DFT results

| compound | symmetry | case | theory | remark | result |
|---|---|---|---|---|---|
| TiHfS₂Se₂ | - | sheet, +0.5% uniaxial strain along a shortest lattice vector | GGA-PBEsol | - | E(ε) − E(0) 0.093 meV per atom; σ_2D (uniaxial, tensile positive) 0.329 N/m |
| LiSbSe2 | Cm | -3% biaxial strain in the (001) plane | LDA | doubtful | E(ε) − E(0) 19.46 meV per atom |
| WTe2 | - | sheet, -0.8% biaxial strain in its plane | SevenNet-0 (machine-learned potential) | - | E(ε) − E(0) 1.035 meV per atom; mean in-plane 2D stress (positive = tensile) -0.571 N/m |
| Ni₂SiGe | Pmc2₁, no. 26 | -1.5% uniaxial strain along [010] | MACE-MPA-0 (machine-learned potential) | - | E(ε) − E(0) 0.937 meV per atom; axial stress under uniaxial loading (tensile positive) -1.524 GPa |
| Sc₂YN₃ | P4/mmm, no. 123 | -0.75% biaxial strain in the (100) plane | LDA | - | E(ε) − E(0) 2.151 meV per atom; avg. in-plane stress (+ = tension) -3.567 GPa |
| alumina | R3m, no. 160 | +1.5% uniaxial strain along [11-20], other dimensions held | PET-MAD-S 1.6 (machine-learned potential) | - | E(ε) − E(0) 2.374 meV per atom; axial stress under uniaxial loading (tensile positive) 5.575 GPa |
| ZnMg₇O₈ | P2/m, no. 10 | +1.5% biaxial strain in the (010) plane | GGA-PBE | - | E(ε) − E(0) 4.408 meV per atom; avg. in-plane stress (+ = tension) 5.067 GPa |
| mercury sulfide | P6₃mc, no. 186 | +2% uniaxial strain along [11-20], other dimensions held | GGA-PBEsol | - | E(ε) − E(0) 2.593 meV per atom; axial stress under uniaxial loading (tensile positive) 1.619 GPa |
| SnGeSi₂O₈ | Cmm2, no. 35 | +0.8% biaxial strain in the (100) plane | rigid-ion Morse (force field) | - | E(ε) − E(0) 1.924 meV per atom; avg. in-plane stress (+ = tension) 4.104 GPa |
| SiSn | Pmma, no. 51 | -1.5% biaxial strain in the (001) plane | PET-MAD-S 1.6 (machine-learned potential) | - | E(ε) − E(0) 3.732 meV per atom; avg. in-plane stress (+ = tension) -1.490 GPa |
| rutile SnO2 | P42/mnm | +3% biaxial strain in the (001) plane, other dimensions held | GGA-PBEsol | - | E(ε) − E(0) 23.14 meV per atom; avg. in-plane stress (+ = tension) 9.643 GPa |
| lead selenite | - | sheet, +3% biaxial strain in its plane | PET-OMat-S (machine-learned potential) | - | E(ε) − E(0) 5.477 meV per atom; mean in-plane 2D stress (positive = tensile) 0.660 N/m |
| Mo₃WN₄ | C2/m, no. 12 | +1.5% uniaxial strain along [010] | PET-OMat-S (machine-learned potential) | - | E(ε) − E(0) 2.804 meV per atom; axial stress under uniaxial loading (tensile positive) 5.894 GPa |
| Pt₆Ge₂Si | P6̄2m, no. 189 | +1% uniaxial strain along [1-100] | SevenNet-0 (machine-learned potential) | - | E(ε) − E(0) -0.474 meV per atom; axial stress under uniaxial loading (tensile positive) -0.111 GPa |
| SrPbTi2O6 | I-42m | +2% uniaxial strain along [001] | SevenNet-l3i5+D3(BJ) (machine-learned potential) | - | E(ε) − E(0) 3.320 meV per atom; axial stress under uniaxial loading (tensile positive) 4.295 GPa |
| Pt₄GeSi₃ | Pm, no. 6 | +0.5% uniaxial strain along [010] | PET-MAD-S 1.6 (machine-learned potential) | - | E(ε) − E(0) 0.066 meV per atom; axial stress under uniaxial loading (tensile positive) 0.360 GPa |